Computed values

With PBEsol, we obtain for the W-Cu compound WCu in P4/nmm a DOS within ~0.2 eV of E<sub>F</sub> of 0.535 states/eV per atom and a mean Fermi velocity ⟨v<sub>F</sub>⟩ of 3.972 10⁵ m/s.
With PBEsol, we obtain for the Fe-Co-Ni compound Fe<sub>4</sub>Co<sub>3</sub>Ni in P4/mmm a DOS within ~0.2 eV of E<sub>F</sub> of 0.973 states/eV per atom, a DOS spin polarization near E<sub>F</sub> of -68.08 % and a maximum local spin moment of 2.807 μB.